Simulation summary

Calculations on a niobium-on-silver substitution (Nb$_{\mathrm{Ag}}$) in orthorhombic silver aluminate (substitution level 1/8) with GAM (remark: doubtful: the moment doesn't fit the electron count, so bands are partly filled on this k-mesh) yield a M$_{tot}$ per cell of 2.889 μB and a highest spin moment of any atom of 1.954 μB.
Calculations on a neutral oxygen vacancy defect (Vac$_{\mathrm{O}}$) (site 2 of 3) in orthorhombic K$_2$TaNbO$_6$ (potassium tantalum niobium oxide) (Imm2) (simulation box of 30 atoms) with r2SCAN+D3(BJ) (remark: doubtful: the moment doesn't fit the electron count, so bands are partly filled on this k-mesh) yield a M$_{tot}$ per cell of 1.06 μB and a highest spin moment of any atom of 0.121 μB.
Calculations on a neutral germanium vacancy defect (Vac$_{\mathrm{Ge}}$) in monoclinic SnGeO$_4$ (C2/m) (simulation box of 36 atoms) with PBEsol yield a M$_{tot}$ per cell of 4 μB and a highest spin moment of any atom of 0.574 μB.
With r2SCAN, we obtain for an arsenic-on-silicon substitution (As$_{\mathrm{Si}}$) in cubic TiIrCoSi (titanium iridium cobalt silicide) (F-43m) (substitution level 1/8) (remark: not the ground state; doubtful: the moment doesn't fit the electron count, so bands are partly filled on this k-mesh) a M$_{tot}$ per cell of 16.83 μB and a highest spin moment of any atom of 1.669 μB.
With PBEsol, we obtain for a sulfur-on-tellurium substitution (S$_{\mathrm{Te}}$) (next to 1 Ag and 3 Mn) in trigonal NaAgMnTe$_2$ (sodium silver manganese telluride) (P3m1) (substitution level 1/12) (remark: not the ground state) a M$_{tot}$ per cell of 30 μB and a highest spin moment of any atom of 4.302 μB.
With HSE12, we obtain for a neutral selenium antisite on the sulfur site (Se$_{\mathrm{S}}$) (site 3 of 4) in trigonal W$_3$VS$_4$Se$_4$ (P3m1) (simulation box of 36 atoms) a M$_{tot}$ per cell of 3.122 μB and a highest spin moment of any atom of 1.192 μB.
Calculations on F substituting for O (site 1 of 2) in BaO2 (Cmce) (1 in 16) with PBEsol yield a M$_{tot}$ per cell of 1 μB and a highest spin moment of any atom of 0.122 μB.
Calculations on an indium-on-tungsten substitution (In$_{\mathrm{W}}$) (6-fold site) in a sheet of WSTe (substitution level 1/12) with HLE16 yield a M$_{tot}$ per cell of 1.021 μB and a highest spin moment of any atom of 0.511 μB.
Calculations on a nickel-on-silicon substitution (Ni$_{\mathrm{Si}}$) in B20 iron monosilicide (substitution level 1/16) with PBEsol (remark: doubtful: the moment doesn't fit the electron count, so bands are partly filled on this k-mesh) yield a M$_{tot}$ per cell of 5.575 μB and a highest spin moment of any atom of 0.846 μB.
With HSE06, we obtain for Ir substituting for Fe in L12 Fe3Pt (Pm-3m) (1 in 24) a M$_{tot}$ per cell of 75.2 μB and a highest spin moment of any atom of 3.341 μB.
Calculations on a mercury-on-aluminum substitution (Hg$_{\mathrm{Al}}$) (site 1 of 2) in monoclinic strontium dialuminate (SrAl$_4$O$_7$) (C2/c) (substitution level 1/16) with PBEsol+D3 yield a M$_{tot}$ per cell of 1 μB and a highest spin moment of any atom of 0.199 μB.
With r2SCAN, we obtain for Br substituting for O (site 1 of 3) in SiO2 (C2/c) (8.33% Br) a M$_{tot}$ per cell of 1 μB and a highest spin moment of any atom of 0.145 μB.